compound	space group	method	result
YScOSe₂	P4/nmm	r2SCAN shifted to the HSE06 gap	ordinary-ray index of refraction at a wavelength of 589 nm 2.85; refractive index at 589 nm for light polarized along c 3.11
Mg₄FeO₅	P1̄	r2SCAN+U shifted to the HSE06 gap	principal refractive index at 589 nm (axis inclined 25° to c) 1.82; n (λ = 589 nm, E at 17° to a) 1.82; 589 nm refractive index along an indicatrix axis inclined at 36° to b 1.83
C₈H₁₂Cu₂O₈P₂	P2₁/c	r2SCAN+rVV10 shifted to the HSE06 gap	principal refractive index at 589 nm (axis inclined 31° to c) 1.68; refractive index at 589 nm for light polarized along b 1.82; n (λ = 589 nm, E at 28° to a) 1.86
PbNpIrO₆	P3̄1c	r2SCAN shifted to the HSE06 gap	ordinary-ray index of refraction at a wavelength of 589 nm 3.30; refractive index at 589 nm for light polarized along c 2.49